Simulation summary

At the PBEsol on rescaled r2SCAN geometries level, a free-standing 0.67 nm thick (010) film of NiSi (space group Pnma) (4 atomic layers, with 3.5 Cl atoms/nm² adsorbed in an ordered layer on the top face, 300 K, current along [001]) (remark: not checked against measurements) shows a ballistic conductance per unit width of 2.97 G₀/nm, a ballistic conductance per unit area of 0.346 ×10¹⁵ S/m², a bulk-normalized ballistic conductance per area of 0.677, a ratio of electrical conductivity to that of the bulk for a common constant relaxation time of 0.338 and a ballistic conductance normalised by that of the bare film for the same transport direction of 0.712.
At the PBEsol ΔSCF on r2SCAN+rVV10 geometries level, a C atom (bonded to H and 2 C, and to 3 W of the surface) of intact adsorbed (benzene)(1,3-cyclohexadiene)ruthenium on bare W(110) (coverage 0.88 per nm²) (remark: not checked against measurements; partly dissociated, with a bond stretched by over 18%) shows a core-level C 1s binding-energy shift (relative to C bonded to H, 2 C and Ru in gaseous Ru(C6H6)(chd), a mean over 6 such atoms, after adding the adsorbate-free surface's work function) of -0.60 eV.
According to r2SCAN+rVV10, the etch step *InBr2 + HBr(g) → *InBr2-Br + H (on 1 Br) (HBr splitting its H-Br bond; once the site has reacted with 2 HBr) on bare (110) surface of InAs (periodic slab with a lateral area of 1.57 nm²) (remark: the reference surface relaxed to a lower form; the saddle covers only a later part of the step; the site starts with other ligands than the equation's; charges from the smooth valence density) has a total QTAIM charge of the gas-derived atoms at the transition state of -0.07 e.
According to r2SCAN+rVV10, AlMe2(OiPr) adsorbed on chlorinated monoclinic HfO2(-111), with 2.3 terminal Cl and 6.9 bridging Cl per nm² (not dissociated, surface concentration 0.76E14 cm-2) has an E_def(surface) of 0.15 eV, an adsorbate strain energy (distortion/interaction analysis) of 0.45 eV, an interaction term of the adsorption energy, with adsorbate and surface in their deformed geometries of -1.45 eV and a change in nonlocal dispersion energy on adsorption of -0.49 eV.